First-principles data

* ZnCd₂Mg₃Se₆ in P3m1, #156: GGA-PBEsol electron effective mass 0.12 m_e
* Zn₂OCl₂ in Fddd, #70: r2SCAN meta-GGA electron effective mass 0.32 m_e
* chalcopyrite ZnSiP₂ in I4̄2d, #122: r2SCAN meta-GGA electron effective mass 0.35 m_e [observed: electron mass 0.11 m_e]
* YBiO2Te in P21/m: GGA-PBEsol electron effective mass 0.83 m_e
* Sr2ZrHfO6 in Fm-3m: r2SCAN meta-GGA electron effective mass 0.51 m_e
* CBrN in R3m, #160: HSE06+D3 electron effective mass 0.82 m_e
* InGa6P7 in I-4m2: r2SCAN meta-GGA electron effective mass 0.32 m_e
* SnGe₂SiO₈ in Cmmm, #65, -0.8% axial strain in the [010] direction: mBJ electron effective mass 0.33 m_e
* SrRhO6Br in P312: HSE06 hybrid DFT electron effective mass 1.32 m_e
* chalcopyrite AgGaS2 in I-42d: r2SCAN meta-GGA electron effective mass 0.17 m_e
* AlSrGeH in P3m1, #156, biaxial ε_∥ = +1%, (101̄0) plane: GGA-PBEsol electron effective mass 0.22 m_e
* Al₃Ga₃ScN₇ in Cm, #8, -3% axial strain in the [010] direction: GGA-PBEsol electron effective mass 0.28 m_e